First-principles data

formula	space group	theory	total DOS at the Fermi energy calculated with SOC [per eV per atom]	binding energy per atom relative to free atoms (SOC included) [eV per atom]
HfZr5Zn6	Cmmm	r²SCAN	0.16	3.87